(102) SrRuSi$_{2}$ surface in P2$_{1}$/m by r2SCAN meta-GGA → work function 3.58 eV
Cr$_{5}$Si in Cmmm by r²SCAN, from the Fermi surface → ⟨ħω_p⟩ 2.11 eV
ZnAlON in Pmc2$_{1}$ by a model fitted to full electron-phonon transport (PBEsol, on bands fitted to HSE06's) → maximum n-type power factor (direction-averaged, from a model fitted to full matrix elements) 4.8 μW/(cm K²)
(010) WMo$_{3}$ surface in Ibam by r2SCAN meta-GGA (remark: perhaps lowered by a distortion) → γ$_{surf}$ 2.60 J/m²
Sc3Cu4Ge4 in Immm by r2SCAN meta-GGA → r2SCAN plasma frequency 3.15 eV, ρ(300 K) for 8 nm × 8 nm wire from r2SCAN 35.0 μΩ-cm, phonon-limited resistivity at 77 K from the Ziman formula (r2SCAN) 2.89 μΩ-cm, τ$_{Drude}$ (300 K, r2SCAN) 25.0 fs, temperature coefficient of resistivity (TCR) due to electron-phonon scattering at 300 K, calculated with r2SCAN 0.367 % per K, maximum-to-minimum directional resistivity ratio 2.54
InSbSe in Pm by a photodiode's simulation (drift-diffusion, with HSE06's gap and carriers and r²SCAN+rVV10's spectrum) → η × f$_{3dB}$ 0.00 GHz, QE at 980 nm 0.00 %
Zr$_{4}$Co$_{7}$Ge$_{6}$ in Im-3m by r2SCAN meta-GGA → net magnetization 0.06 μB/atom
Nb$_{3}$ZnC in Cmcm by r2SCAN meta-GGA → formation energy from the elements -0.40 eV per atom